Simulation summary

MgSe3Zn2 in Imm2, orthorhombic by r2SCAN => directional harmonic mean hole mass ⟨1/mh*⟩⁻¹ 0.367 m₀
Sc2SeTe2 in Cc, monoclinic by AM05 => directional harmonic mean hole mass ⟨1/mh*⟩⁻¹ 0.198 m₀, mixing enthalpy with respect to R-3c Sc2Se3 and R-3c Sc2Te3 23.95 meV atom⁻¹
Al2N3P3Si2Sr2 in P1, triclinic by PBEsol (remark: doubtful) => directional harmonic mean hole mass ⟨1/mh*⟩⁻¹ 0.644 m₀
Ge3Si11 in R3m, rhombohedral by r2SCAN => directional harmonic mean hole mass ⟨1/mh*⟩⁻¹ 0.193 m₀
Cd2F6Mg in P-31m, trigonal by rMS-RPBEl => directional harmonic mean hole mass ⟨1/mh*⟩⁻¹ 2.046 m₀
Pb4S2SeTe in P4mm, tetragonal by r2SCAN => directional harmonic mean hole mass ⟨1/mh*⟩⁻¹ 0.346 m₀
Au4Mg2S5Se3 in P1, triclinic by optPBE-vdW (remark: doubtful) => directional harmonic mean hole mass ⟨1/mh*⟩⁻¹ 1.202 m₀
AuLiO2 in Cmcm, orthorhombic by r2SCAN (remark: doubtful) => directional harmonic mean hole mass ⟨1/mh*⟩⁻¹ 1.909 m₀
CdSnS3 in R-3 by LDA => directional harmonic mean hole mass ⟨1/mh*⟩⁻¹ 0.763 m₀, G_VRH 18.21 GPa, polycrystalline Young's modulus (Hill) 50.43 GPa, second-order elastic constant C11 131.9 GPa, second-order elastic constant C12 72.44 GPa
Ga2S5 in C2/m, monoclinic by r²SCAN+D3(BJ) (remark: doubtful) => directional harmonic mean hole mass ⟨1/mh*⟩⁻¹ 0.907 m₀
Ag3AsNa3Sb in R3m, rhombohedral by BLYP => directional harmonic mean hole mass ⟨1/mh*⟩⁻¹ 0.398 m₀, mixing enthalpy with respect to R-3m Na3Ag3Sb2 and R-3m Na3Ag3As2 2.139 meV atom⁻¹
BiNa3S4 in I-42m, tetragonal by r2SCAN (remark: doubtful) => directional harmonic mean hole mass ⟨1/mh*⟩⁻¹ 2.109 m₀
ordered InP0.6As0.4 in I-4m2, tetragonal by r2SCAN => directional harmonic mean hole mass ⟨1/mh*⟩⁻¹ 0.118 m₀, G_VRH 32.17 GPa, polycrystalline Young's modulus (Hill) 82.63 GPa, second-order elastic constant C11 114.3 GPa, second-order elastic constant C12 27.62 GPa
MgSSe7Zn7 in P3m1, trigonal by PBEsol => directional harmonic mean hole mass ⟨1/mh*⟩⁻¹ 0.336 m₀, G_VRH 25.60 GPa, polycrystalline Young's modulus (Hill) 67.68 GPa, second-order elastic constant C11 100.2 GPa, second-order elastic constant C12 48.28 GPa
Al6P2As3Sb in P3m1 by PBEsol => directional harmonic mean hole mass ⟨1/mh*⟩⁻¹ 0.283 m₀, G_VRH 37.63 GPa, polycrystalline Young's modulus (Hill) 96.17 GPa, second-order elastic constant C11 127.5 GPa, second-order elastic constant C12 49.51 GPa
LaSb2O4I in P4/mmm by r²SCAN-L => directional harmonic mean hole mass ⟨1/mh*⟩⁻¹ 0.641 m₀